Calculated properties

* β-Si3N4(0001) covered with NH2 (6.0 nm⁻²) and NH (6.0 nm⁻²), band of the antisymmetric N-H stretch of weakly hydrogen-bonded NH2 bonded to Si (5 modes per cell) at the reacting site before the step N-H* + Hf(NMe2)4 → N-Hf(NMe2)3* + HNMe2, lateral cell size 1.5 nm²: r²SCAN+rVV10 (remark: such values missed their lab check in r2SCAN+rVV10) intensity-weighted harmonic frequency ΣI_iω_i/ΣI_i 3600 cm^-1, harmonic wavenumber after deuteration (H → D) 2654 cm^-1
* α-cristobalite SiO2(101) with 4.9 single silanols per nm², band of the Si-O stretch of OH bonded to Hf and Si (mixed with the motion of the slab's own bonds; one mode per cell) at the reacting site after the step Hf-O-H* + SiCl4 → Hf-O-SiCl3* + HCl (earlier: HfCl4 binds at O-H and loses Cl as HCl, then H2O replaces the grafted group's Cl with OH, releasing HCl (three times)), 1.6 nm² cell: r²SCAN+rVV10 (remark: such values missed their lab check in r2SCAN+rVV10; the product may have lower forms) harmonic frequency 841 cm^-1, harmonic wavenumber after deuteration (H → D) 854 cm^-1
* baddeleyite-type HfO2, H at an interstitial site neighboring W at the Hf position, charge -1, C1 symmetry, local vibrational mode: the 2nd highest of 2, a bend or wag of H across its bond to W: HSE06 at r²SCAN's lattice harmonic vibrational frequency 1232 cm^-1
* Si(001)-(2×1) surface terminated with hydrogen except at the reaction site, band of the bend of H bonded to Ge and Si (the higher in wavenumber of 2 such; one mode per cell) at the reacting site after the step Cl* + H* → HCl(g) (with both atoms from the first of two neighbouring top atoms that aren't dimerised (SiH-Cl and GeH-H); each site atom also has an outer H), lateral cell size 2.4 nm²: rev-vdW-DF2 (remark: the product may have lower forms) harmonic frequency 695 cm^-1
* cubic Y2O3 (Ia-3, cubic), Si at the Y position, charge +1, C2 symmetry, local vibrational mode: the highest of 4: r2SCAN meta-GGA (remark: its lab check passed, but had no case like this) harmonic vibrational frequency 782 cm^-1, harmonic frequency with the defect's ²⁸Si replaced by ³⁰Si 770 cm^-1
* hydroxylated α-Al2O3(0001), with 15.3 bridging OH per nm², band of the rock of CH3 bonded to C (the higher in wavenumber of 2 such; 3 modes per cell) at the reacting site after the step O-H* + Hf(MeCp)2Me(OMe) → O-Hf(MeCp)2(OMe)* + CH4, 1.4 nm² cell: DFT (PBEsol) (remark: such values missed their lab check in r2SCAN+rVV10; the product may have lower forms) intensity-weighted harmonic frequency ΣI_iω_i/ΣI_i 1002 cm^-1
* cubic In2O3, C at the O position neighboring Al at the In position, charge +2, C1 symmetry, local vibrational mode: the 4th highest of 7: r2SCAN meta-GGA (remark: its lab check passed, but had no case like this; the structure may be metastable in r2SCAN) harmonic vibrational frequency 751 cm^-1
* bare Ru(0001), band of the antisymmetric deformation of CH3 bonded to C (2 modes per cell) at the reacting site after the step EtSH → SEt* + H* (EtSH dissociates at a bond to H), 1.0 nm² cell: rev-vdW-DF2 (remark: such values missed their lab check in r2SCAN+rVV10; the product may have lower forms) intensity-weighted harmonic frequency ΣI_iω_i/ΣI_i 1435 cm^-1
* Si2N2O (Cmc2_1, orthorhombic), H at an interstitial site neighboring B at the Si position, charge 0, C1 symmetry, local vibrational mode: the 2nd highest of 2, in a phonon gap: PBEsol at r²SCAN's lattice (remark: its lab check passed, but had no case like this) harmonic vibrational frequency 828 cm^-1
* 4H-SiC, N at an interstitial site neighboring N at an interstitial site, 4H polytype, charge 0, C1 symmetry, local vibrational mode: the 3rd highest of 5 found about its light atoms: RPBE at r²SCAN's lattice harmonic vibrational frequency 1060 cm^-1
* GaN(0001), with OH on three in four of the top Ga atoms and H2O on the rest, band of the scissor of OH2 bonded to Ga (the higher in wavenumber of 2 such; one mode per cell), 1.0 nm² cell: r²SCAN+rVV10 (remark: the slab has an unscreened polarization field) harmonic frequency 1584 cm^-1, harmonic wavenumber after deuteration (H → D) 1148 cm^-1
* AlN(10-10) surface with each top-layer Al capped by one NH2 and each top-layer N by one H, band of the symmetric C-H stretch of CH3 bonded to C (3 modes per cell) at the reacting site after the step N-H* + Hf(NEtMe)4 → N-Hf(NEtMe)3* + HNEtMe, lateral cell size 0.9 nm²: r²SCAN+rVV10 (remark: noisy force constants; the product may have lower forms) intensity-weighted harmonic frequency ΣI_iω_i/ΣI_i 3012 cm^-1, anharmonic frequency (Morse estimate) 2884 cm^-1, harmonic wavenumber after deuteration (H → D) 2164 cm^-1